Simulation summary

According to M06-SX, CaY2Al9 (space group R-3m) has a DOS near EF (about ±0.4 eV) of 0.328 states/eV per atom.

At the TASK level, Cu5Sn (space group P2/m) shows a DOS near EF (about ±0.4 eV) of 0.249 states/eV per atom.

According to DFT (r2SCAN), Ba3Ti2S6 (space group I4/mmm) (biaxially strained by -1% in the (001) plane) has a DOS near EF (about ±0.4 eV) of 0.530 states/eV per atom, a degree of spin polarisation around EF of 65.15 % and a highest spin magnetic moment among all atomic sites of 0.572 Bohr magnetons.

At the rVV10 level, TaFeCoSi (space group F-43m) shows a DOS near EF (about ±0.4 eV) of 0.351 states/eV per atom, a degree of spin polarisation around EF of 57.13 % and a highest spin magnetic moment among all atomic sites of 1.069 Bohr magnetons.

At the DFT (r2SCAN) level, Cu2SnSeTe2 (space group Cmc21) shows a DOS near EF (about ±0.4 eV) of 0.251 states/eV per atom.

At the DFT-LDA level, PdNi2 (space group Fmmm) shows a DOS near EF (about ±0.4 eV) of 1.573 states/eV per atom, a degree of spin polarisation around EF of -58.63 % and a highest spin magnetic moment among all atomic sites of 0.690 Bohr magnetons.

According to DFT (PBEsol), Rb3NaH4Po4 (space group Imm2) has a DOS near EF (about ±0.4 eV) of 0.378 states/eV per atom.

At the hybrid DFT (HSE06) level, Mg3Pt6Co2Ni (space group C2/m) (remark: doubtful: the cell isn't fully relaxed) shows a DOS near EF (about ±0.4 eV) of 0.255 states/eV per atom, a degree of spin polarisation around EF of -17.80 %, a highest spin magnetic moment among all atomic sites of 2.572 Bohr magnetons and an enthalpy of mixing ΔH_mix from the Cmmm end members MgPt2Ni and MgPt2Co of -7.040 meV/atom.

According to HISS, AuZnAl4 (space group I41/amd) (using the NiZnAl4 cell parameters) has a DOS near EF (about ±0.4 eV) of 0.176 states/eV per atom.

According to DFT (r2SCAN), CuAlO2 (space group I-42d) has a DOS near EF (about ±0.4 eV) of 0.593 states/eV per atom and a maximum zone-centre phonon frequency ω_max of the modelled cell of 800.6 cm^-1.

At the hybrid DFT (HSE06) level, Ga3NPSb (space group P1) shows a DOS near EF (about ±0.4 eV) of 0.059 states/eV per atom.

According to DFT (r2SCAN), TiTe (space group Pnma) has a DOS near EF (about ±0.4 eV) of 0.688 states/eV per atom and a maximum zone-centre phonon frequency ω_max of the modelled cell of 250.0 cm^-1.

According to r2SCAN+rVV10, CrMoNi10 (space group I4/mmm) (remark: doubtful) has a DOS near EF (about ±0.4 eV) of 1.101 states/eV per atom, a degree of spin polarisation around EF of -50.27 % and a highest spin magnetic moment among all atomic sites of 1.852 Bohr magnetons.

According to DFT (r2SCAN), CaZn2AlGa (space group F222) has a DOS near EF (about ±0.4 eV) of 0.325 states/eV per atom, a maximum zone-centre phonon frequency ω_max of the modelled cell of 270.3 cm^-1 and an enthalpy of mixing ΔH_mix from the I4/mmm end members CaZn2Al2 and CaZn2Ga2 of -2.294 meV/atom.

According to r2SCAN+SOC, MoTi5N6 (space group P4/mmm) (using the ZrTi5N6 cell parameters) has a DOS near EF (about ±0.4 eV) of 0.502 states/eV per atom.

According to DFT (r2SCAN), La3SbBiAs (space group C2/c) (P = 0.5 GPa) has a DOS near EF (about ±0.4 eV) of 0.124 states/eV per atom.